Calculated properties

[PBE+U] WMoSe4, nanosheet: ionization potential = 5.27 eV